First-principles data

We ran r²SCAN with independent particles and G0W0's gap, where absorption reaches 1 per μm on rock-salt BaO [Fm-3m] (gap: G0W0, wavelength: 589, thickness: 500) and found that its optical absorption edge taken at α = 1 μm⁻¹ is 4.08 eV.